Calculated properties

SrScSb (P4/nmm); r2SCAN+rVV10; reflectance at 450 nm 30 %; reflectance at 550 nm 29 %; reflectance at 633 nm 25 %; reflectance at 650 nm 26 %
monoclinic TlIF (P2_1/c, no. 14); r2SCAN+rVV10; average Bader charge of Tl 0.78 e; average Bader charge of I 0.00 e; average Bader charge of F -0.78 e